Simulation summary

CaLu2O4 (Pnma), (100) surface, ending in Ca over O; r²SCAN; outer atoms move out from slab middle (Ca) -0.29 Å
ZnY<sub>2</sub>BaO<sub>5</sub> (No. 62), (100) facet, terminated by 2 O over Y; r²SCAN; outer atoms move out from slab middle (O) -0.06 Å
In<sub>3</sub>Mg (No. 221), (110) facet, terminated by a half layer of In over MgIn; r²SCAN; outer atoms move out from slab middle (In) -0.19 Å
Nd2Ta2O7Cl2 (C2/m), (100) surface, ending in Cl (out of OCl) over Nd, O (out of OCl) and O; r²SCAN; outer atoms move out from slab middle (Cl) -0.14 Å
NiO<sub>2</sub> (No. 166), (0001) facet, terminated by O over Ni; r²SCAN+U+rVV10; outer atoms move out from slab middle (O) 0.00 Å
IrCu<sub>2</sub>Ba<sub>2</sub>O<sub>6</sub> (No. 166), (01-12) facet, terminated by BaO over Cu; r²SCAN; outer atoms move out from slab middle (Ba) -0.25 Å; outer atoms move out from slab middle (O) -0.11 Å
Ta<sub>6</sub>S (No. 2), (001) facet, terminated by TaS over Ta; r²SCAN; outer atoms move out from slab middle (Ta) -0.26 Å; outer atoms move out from slab middle (S) 0.13 Å
KAl2Br7 (P21/c), (001) surface, ending in Br (out of KBr3) over AlBr, Br, KBr2 (out of KBr3) and Br; r²SCAN+rVV10; outer atoms move out from slab middle (Br) 0.03 Å